First-principles data

LuCuAs2(100) surface [P4/nmm], film thickness 9.5 Å | PBEsol | work function 4.40 eV
Sc5ZrIn4(110) surface [P4/mmm], film thickness 9.3 Å | LDA | work function 3.45 eV
CrIr5 [P4/mmm], (110) surface, 3.8 Å film | EV93 | work function 4.82 eV
V5Cr4Ni(110) surface [P4/mmm], film thickness 4.1 Å | BLYP | work function 3.85 eV
Zr6N5(110) surface [C2/m], film thickness 13.9 Å | TASK | work function 2.79 eV
ScAgCuIn [F-43m], (110) surface, 13.8 Å film | AM05 | work function 3.77 eV
Ir4Co5, thin (110)-oriented layer, slab thickness ca. 11 Å, Miller indices {100} referred to the underlying cubic lattice | PBEsol | work function 5.19 eV
Co2Sn3 [P63/mmc], (0001) surface, 12.6 Å film | r2SCAN+rVV10 | work function 4.34 eV